Computed values

According to r2SCAN, Y₅Si₂O₁₂ (space group No. 12) (at the lattice parameters of Y₅Ge₂O₁₂) has an average DOS within approximately ±0.4 eV of the Fermi level of 0.563 states/eV per atom.
According to PBE0, AlO (space group No. 44) (-1% isotropic strain within the (010) plane) has a theoretical smallest direct gap of 3.963 eV.
At the SG4 level, Ga₄N₂PAs (space group No. 25) shows an average DOS within approximately ±0.2 eV of the Fermi level of 0.065 states/eV per atom.
According to PBEsol, SnNbTiHf (space group No. 99) (+1.6% isotropic strain within the (001) plane) has an average DOS within approximately ±0.2 eV of the Fermi level of 0.721 states/eV per atom, an average Fermi velocity of 3.471 10⁵ m/s, a strain energy of 5.501 meV atom⁻¹ and an avg. in-plane stress (+ = tension) of 3.076 GPa.
According to HSE06, InTaO4 (space group Cmcm) (-2.4% biaxial strain in the (001) plane, other dimensions held) has a theoretical VBM–CBM gap of 4.7 eV.
According to r2SCAN, WNiSb₂ (space group No. 194) has a mean atomic volume of 19 Å^3/atom.
According to HSE06, Ga4Al2AsSb5 (space group C2) has a formation energy per atom of -0.3 eV per atom.
At the r2SCAN level, Ca₆SSe₃Te₂ (space group No. 12) (remark: doubtful) shows an average electron effective mass of 0.39 m_e.